Calculated properties

| crystal | space group | system | method | remark | Fermi-contact hyperfine coupling a for silicon-29 [MHz] | axial component b of the ²⁹Si hyperfine tensor (A∥ = a + 2b) [MHz] |
|---|---|---|---|---|---|---|
| 4H-CSi | P6_3mc | (B_Si + Ge_Si) complex, 4H polytype, charge 0, spin 1/2, on the hexagonal site of Si and the hexagonal site of Si, about C1 symmetry, nucleus: Si with 4 C at 1.86 to 1.90 Å, 1.86 Å from the atom with the most spin | DD-PBE0 on HSE06 geometries | the isotropic part lacks core polarization | 25.6 | 0.61 |